compound, case, functional, remark, ²H NMR quadrupolar coupling parameter C_Q [MHz], quadrupole asymmetry parameter η
a-In-Zn-O (cation ratio In:Zn = 5:1), "H atom (of a hydroxyl; nearest O at 1.000 and 1.62 Å; its O has Zn at 2.03 Å (which has 5 O), In at 2.18 Å (6 O), In at 2.36 Å (6 O)) at interstitial H (charge -1; as a hydroxyl; nearest metals Zn at 2.5 Å, In at 2.6 Å, In at 2.8 Å, In at 2.9 Å and In at 2.9 Å)", LAK on r2SCAN geometries, "such values missed their lab check, which had only other elements; a learned potential made the glass; it may ionize in a larger cell; metals trap two of the electrons, and in HSE06 such forms are almost never as stable as charge +1; includes a lasting rearrangement of the glass", 0.188, 0.02
a-In-Ga-O (cation ratio In:Ga = 1:1), "H atom (neighbours Ga at 1.60 Å (which has 3 O), In at 1.94 Å (4 O); nearest O at 2.58 and 2.74 Å) at an O vacancy holding one H (charge +1; as H on metal; the missing O was bonded to 2 In and 1 Ga; nearest metals Ga at 1.7 Å, In at 2.1 Å, In at 2.8 Å, Ga at 3.1 Å and Ga at 3.2 Å)", DFT-r2SCAN, "such values missed their lab check, which had only other elements; a learned potential made the glass", 0.082, 0.22
a-InGaZnO (In:Ga:Zn = 2:1:1), "H atom (neighbours Ga at 1.64 Å (which has 3 O), Ga at 1.86 Å (4 O), Zn at 2.18 Å (4 O); nearest O at 2.49 and 2.55 Å) at an O vacancy holding two H (charge +2; as one H on metal and a hydroxyl; the missing O was bonded to 2 Ga and 1 Zn; nearest metals Ga at 1.8 Å, Ga at 1.9 Å, Zn at 2.1 Å, Ga at 2.5 Å and Ga at 3.7 Å)", HSE06 on r2SCAN geometries, "such values missed their lab check, which had only other elements; a learned potential made the glass", 0.086, 0.16
a-In-Ga-O (cation ratio In:Ga = 1:5), "H atom (neighbours Ga at 1.53 Å (which has 4 O); nearest O at 2.53 and 2.62 Å; H at 2.09 Å) at an O vacancy holding two H (charge 0; as two H on metals; the missing O was bonded to 3 Ga; nearest metals Ga at 2.0 Å, Ga at 2.0 Å, Ga at 2.5 Å, Ga at 3.2 Å and Ga at 3.6 Å)", HSE06 on r2SCAN geometries, "such values missed their lab check, which had only other elements; a learned potential made the glass", 0.088, 0.09
a-In-Zn-O (cation ratio In:Zn = 1:3), "H atom (neighbours Zn at 1.67 Å (which has 3 O), Zn at 1.71 Å (4 O); nearest O at 2.45 and 2.56 Å) at interstitial H (charge -1; as H on metal; nearest metals Zn at 1.7 Å, Zn at 1.7 Å, Zn at 2.5 Å, Zn at 2.7 Å and Zn at 2.8 Å)", DFT-r2SCAN, "such values missed their lab check, which had only other elements; a learned potential made the glass; usually not the lowest form at this charge", 0.054, 0.46
non-crystalline InGaZnO4, "H atom (neighbours In at 1.85 Å (which has 4 O), In at 1.90 Å (4 O); nearest O at 2.59 and 2.60 Å) at interstitial H (charge -1; as H on metal; nearest metals In at 1.8 Å, In at 1.9 Å, Ga at 3.1 Å, Ga at 3.2 Å and Zn at 3.4 Å)", HSE06 on r2SCAN geometries, "such values missed their lab check, which had only other elements; a learned potential made the glass; usually not the lowest form at this charge; includes a lasting rearrangement of the glass", 0.064, 0.33
a-InGaZnO (In:Ga:Zn = 4:2:3), "H atom (of a hydroxyl; nearest O at 1.013 and 1.58 Å; its O has In at 2.08 Å (which has 5 O), In at 2.10 Å (6 O)) at interstitial H (charge -1; as a hydroxyl; nearest metals In at 2.6 Å, In at 2.7 Å, In at 2.8 Å, In at 2.8 Å and Zn at 3.1 Å)", DFT-r2SCAN, "such values missed their lab check, which had only other elements; a learned potential made the glass; it may ionize in a larger cell; metals trap two of the electrons, and in HSE06 such forms are almost never as stable as charge +1; includes a lasting rearrangement of the glass", 0.163, 0.14
a-InGaZnO (In:Ga:Zn = 5:1:3), "H atom (neighbours In at 1.89 Å (which has 4 O), In at 2.06 Å (5 O); nearest O at 2.80 and 2.85 Å) at an O vacancy holding one H (charge +1; as H on metal; the missing O was bonded to 2 In and 1 Zn; nearest metals In at 2.1 Å, In at 2.1 Å, Zn at 2.2 Å, In at 3.2 Å and Zn at 3.2 Å)", HSE06 on r2SCAN geometries, "such values missed their lab check, which had only other elements; a learned potential made the glass", 0.050, 0.26
amorphous Ga-Zn oxide (Ga:Zn = 1:5), "H atom (of a hydroxyl; nearest O at 0.979 and 1.99 Å; its O has Ga at 1.93 Å (which has 4 O), Zn at 2.12 Å (4 O), Zn at 2.37 Å (3 O)) at interstitial H (charge -1; as a hydroxyl; nearest metals Zn at 2.3 Å, Zn at 2.4 Å, Ga at 2.5 Å, Zn at 2.5 Å and Zn at 2.6 Å)", DFT-r2SCAN, "such values missed their lab check, which had only other elements; a learned potential made the glass; it may ionize in a larger cell; metals trap two of the electrons, and in HSE06 such forms are almost never as stable as charge +1; includes a lasting rearrangement of the glass", 0.250, 0.02
a-InGaZnO (In:Ga:Zn = 3:1:2), "H atom (neighbours Zn at 1.78 Å (which has 4 O), In at 1.81 Å (5 O); nearest O at 2.22 and 2.45 Å) at interstitial H (charge -1; as H on metal; nearest metals Zn at 1.8 Å, In at 1.8 Å, Ga at 2.3 Å, Zn at 2.6 Å and In at 3.5 Å)", HSE06 on r2SCAN geometries, "such values missed their lab check, which had only other elements; a learned potential made the glass; usually not the lowest form at this charge", 0.049, 0.78
a-In-Ga-O (cation ratio In:Ga = 1:2), "H atom (of a hydroxyl; nearest O at 0.972 and 2.10 Å; its O has Ga at 1.95 Å (which has 5 O), In at 2.29 Å (5 O)) at interstitial H (charge -1; as a hydroxyl; nearest metals Ga at 2.4 Å, In at 2.5 Å, In at 2.8 Å, Ga at 2.9 Å and Ga at 3.0 Å)", HSE06 on r2SCAN geometries, "such values missed their lab check, which had only other elements; a learned potential made the glass; it may ionize in a larger cell; metals trap two of the electrons, and in HSE06 such forms are almost never as stable as charge +1", 0.279, 0.04
a-InGaZnO (In:Ga:Zn = 4:1:1), "H atom (of a hydroxyl; nearest O at 0.978 and 1.87 Å; its O has In at 2.12 Å (which has 6 O), In at 2.12 Å (5 O), In at 2.38 Å (6 O)) at interstitial H (charge +1; as a hydroxyl; nearest metals In at 2.3 Å, In at 2.6 Å, Zn at 2.6 Å, In at 2.6 Å and In at 2.8 Å)", DFT-r2SCAN, "such values missed their lab check, which had only other elements; a learned potential made the glass", 0.255, 0.07
a-InGaZnO (In:Ga:Zn = 1:3:2), "H atom (neighbours Zn at 1.67 Å (which has 3 O), In at 1.81 Å (5 O); nearest O at 2.48 and 2.57 Å) at interstitial H (charge -1; as H on metal; nearest metals Zn at 1.7 Å, In at 1.8 Å, Ga at 2.8 Å, In at 3.2 Å and Zn at 3.2 Å)", LAK on r2SCAN geometries, "such values missed their lab check, which had only other elements; a learned potential made the glass; the structure isn't a minimum in HSE06; usually not the lowest form at this charge", 0.066, 0.48
amorphous In-Ga-Zn oxide (In:Ga:Zn = 1:4:1), "H atom (neighbours Ga at 1.54 Å (which has 3 O); nearest O at 2.31 and 2.63 Å) at an O vacancy holding one H (charge -1; as H on metal; the missing O was bonded to 1 In and 2 Ga; nearest metals Ga at 1.5 Å, In at 1.6 Å, Ga at 2.3 Å, Ga at 3.3 Å and Zn at 3.6 Å)", LAK on r2SCAN geometries, "such values missed their lab check, which had only other elements; a learned potential made the glass; metals trap two of the electrons, and in HSE06 such forms are almost never as stable as charge +1", 0.083, 0.08
a-InGaZnO (In:Ga:Zn = 1:3:6), "H atom (of a hydroxyl; nearest O at 0.969 and 2.17 Å; its O has Ga at 1.89 Å (which has 4 O), Zn at 2.00 Å (4 O)) at interstitial H (charge +1; as a hydroxyl; nearest metals Ga at 2.4 Å, Zn at 2.4 Å, Ga at 2.6 Å, In at 2.9 Å and Ga at 3.1 Å)", LAK on r2SCAN geometries, "such values missed their lab check, which had only other elements; a learned potential made the glass", 0.283, 0.06
a-InGaZnO (In:Ga:Zn = 1:2:1), "H atom (of a hydroxyl; nearest O at 0.972 and 2.36 Å; its O has In at 2.17 Å (which has 6 O), In at 2.21 Å (6 O), In at 2.63 Å (5 O)) at an O vacancy holding two H (charge +2; as one H on metal and a hydroxyl; the missing O was bonded to 2 In, 1 Ga and 1 Zn; nearest metals Zn at 2.0 Å, Ga at 2.1 Å, In at 2.5 Å, In at 2.9 Å and Ga at 3.2 Å)", HSE06 on r2SCAN geometries, "such values missed their lab check, which had only other elements; a learned potential made the glass", 0.284, 0.02
a-InGaZnO (In:Ga:Zn = 3:1:1), "H atom (neighbours Zn at 1.86 Å (which has 4 O), In at 1.97 Å (4 O); nearest O at 2.81 and 2.84 Å) at an O vacancy holding one H (charge +1; as H on metal; the missing O was bonded to 2 In and 2 Zn; nearest metals Zn at 1.8 Å, In at 2.2 Å, Zn at 2.6 Å, In at 3.1 Å and Ga at 3.1 Å)", DFT-r2SCAN, "such values missed their lab check, which had only other elements; a learned potential made the glass", 0.046, 0.07
a-In-Ga-O (cation ratio In:Ga = 3:1), "H atom (neighbours In at 1.88 Å (which has 5 O), In at 2.16 Å (5 O), In at 2.44 Å (5 O); nearest O at 2.55 and 2.58 Å) at an O vacancy holding one H (charge +1; as H on metal; the missing O was bonded to 4 In; nearest metals In at 2.0 Å, In at 2.4 Å, In at 2.5 Å, In at 2.6 Å and In at 3.2 Å)", LAK on r2SCAN geometries, "such values missed their lab check, which had only other elements; a learned potential made the glass; the sign means little, as η is near 1", -0.027, 0.92
a-Ga-Zn-O (cation ratio Ga:Zn = 1:2), "H atom (of a hydroxyl; nearest O at 1.008 and 1.64 Å; its O has Ga at 1.89 Å (which has 4 O), Ga at 2.05 Å (5 O)) at interstitial H (charge -1; as a hydroxyl; nearest metals Ga at 2.3 Å, Ga at 2.5 Å, Ga at 2.6 Å, Zn at 3.1 Å and Zn at 3.1 Å)", LAK on r2SCAN geometries, "such values missed their lab check, which had only other elements; a learned potential made the glass; metals trap two of the electrons, and in HSE06 such forms are almost never as stable as charge +1", 0.175, 0.10
a-InGaZnO (In:Ga:Zn = 1:1:4), "H atom (neighbours Zn at 1.64 Å (which has 3 O), Zn at 1.73 Å (3 O); nearest O at 2.80 and 2.86 Å) at an O vacancy holding one H (charge +1; as H on metal; the missing O was bonded to 4 Zn; nearest metals Zn at 2.1 Å, Zn at 2.3 Å, Zn at 2.4 Å, Zn at 2.6 Å and Zn at 3.3 Å)", DFT-r2SCAN, "such values missed their lab check, which had only other elements; a learned potential made the glass; includes a lasting rearrangement of the glass", 0.056, 0.49
non-crystalline In2O3, "H atom (of a hydroxyl; nearest O at 0.970 and 1.93 Å; its O has In at 2.23 Å (which has 6 O), In at 2.28 Å (6 O), In at 2.38 Å (6 O), In at 2.58 Å (6 O)) at interstitial H (charge +1; as a hydroxyl; nearest metals In at 2.5 Å, In at 2.5 Å, In at 2.6 Å, In at 2.7 Å and In at 2.8 Å)", DFT-r2SCAN, "such values missed their lab check, which had only other elements; a learned potential made the glass", 0.275, 0.02
amorphous Ga-Zn oxide (Ga:Zn = 5:1), "H atom (neighbours Ga at 1.57 Å (which has 3 O), Zn at 2.11 Å (4 O); nearest O at 2.51 and 2.59 Å) at an O vacancy holding two H (charge +2; as one H on metal and a hydroxyl; the missing O was bonded to 2 Ga and 2 Zn; nearest metals Ga at 1.8 Å, Zn at 2.2 Å, Ga at 2.3 Å, Zn at 2.5 Å and Ga at 3.2 Å)", HSE06 on r2SCAN geometries, "such values missed their lab check, which had only other elements; a learned potential made the glass", 0.068, 0.13
amorphous Ga2O3, "H atom (neighbours Ga at 1.58 Å (which has 3 O), Ga at 2.06 Å (5 O); nearest O at 2.49 and 2.52 Å) at interstitial H (charge -1; as H on metal; nearest metals Ga at 1.6 Å, Ga at 2.1 Å, Ga at 2.8 Å, Ga at 2.8 Å and Ga at 3.5 Å)", DFT-r2SCAN, "such values missed their lab check, which had only other elements; a learned potential made the glass; usually not the lowest form at this charge", 0.067, 0.34
a-In-Ga-O (cation ratio In:Ga = 2:1), "H atom (of a hydroxyl; nearest O at 1.009 and 1.62 Å; its O has Ga at 1.98 Å (which has 3 O), In at 2.28 Å (5 O), In at 2.30 Å (6 O)) at interstitial H (charge -1; as a hydroxyl; nearest metals Ga at 2.4 Å, In at 2.7 Å, In at 2.8 Å, In at 2.8 Å and In at 3.2 Å)", DFT-r2SCAN, "such values missed their lab check, which had only other elements; a learned potential made the glass; it may ionize in a larger cell; metals trap two of the electrons, and in HSE06 such forms are almost never as stable as charge +1", 0.175, 0.07